DFT results

1. zinc-blende aluminum antimonide, Pt at an interstitial site (Pt<sub>i</sub>): HSE06 nearest-neighbour Pt–Al distance, charge state -2 2.43 Å